Simulation summary

Ni1 Rh1 V6 [Pm-3] / vdW-DF-cx / density of states within about 0.2 eV of the Fermi level: 1.029 states/eV per atom